Within GGA-PBEsol, Ca₂BiF in P2₁/c, monoclinic is found to have a lowest optical phonon frequency at Γ (imaginary shown as negative) of 35.69 cm-1.
Within PET-OMat-S (machine-learned potential), SrNi2Sb2 in P4/nmm is found to have a lowest optical phonon frequency at Γ (imaginary shown as negative) of 28.44 cm-1.
Within MACE-MPA-0 (machine-learned potential), MgZn2P2 in P-3m1 is found to have a lowest optical phonon frequency at Γ (imaginary shown as negative) of 94.49 cm-1.
InGaNSb in Pmn2₁, orthorhombic was studied in MACE-MPA-0 (machine-learned potential), where its lowest optical phonon frequency at Γ (imaginary shown as negative) equals 45.67 cm-1.